crystal	case	theory	remark	internuclear distance r between the attacked tellurium and the leaving oxygen [Å]	Te(attacked)–N(molecule) distance [Å]	interatomic distance between the reacting molecule's N and the migrating H [Å]	internuclear distance r from the migrating H to the leaving-group O [Å]
non-crystalline TeO2	reaction Te-O + NH3 → Te-NH2 + H-O of one molecule with one Te-O bond, reacted state of a reactive Te–O bond of 2.12 Å, one chosen for a low product, attacked Te bound to 4 O, leaving O bound to 2 Te, angle 141° to the bond	r2SCAN+rVV10	a learned potential made the glass; other bonds change too	3.62	2.49	2.60	1.00